Calculated properties

r²SCAN predicts that (Na,Dy)O$_x$-inserted amorphous SiO$_2$/HfO$_2$ (inserted cations: 75% Na, 25% Dy) (remark: a learned potential made the glass) has a threshold voltage shift of -1.34 V, a thickness added by the inserted layer of 1.80 angstrom and an excess energy per cation over the crystalline oxide of -0.958 eV.
r²SCAN gives amorphous SiO2/HfO2 with an oxide layer of 75% Ge and 25% Sc (remark: a learned potential made the glass) a threshold voltage shift of -0.176 V, a thickness added by the inserted layer of 2.56 angstrom and an excess energy per cation over the crystalline oxide of 0.319 eV.
r²SCAN predicts that amorphous SiO2/HfO2 with an oxide layer of 50% Gd and 50% Y (remark: a learned potential made the glass) has a threshold voltage shift of -0.500 V, a thickness added by the inserted layer of 2.61 angstrom and an excess energy per cation over the crystalline oxide of -0.080 eV.
r²SCAN gives (Ta,Nb)O$_x$-inserted amorphous SiO$_2$/HfO$_2$ (inserted cations: 75% Ta, 25% Nb) (remark: a learned potential made the glass) a threshold voltage shift of -0.196 V, a thickness added by the inserted layer of 3.34 angstrom and an excess energy per cation over the crystalline oxide of 0.142 eV.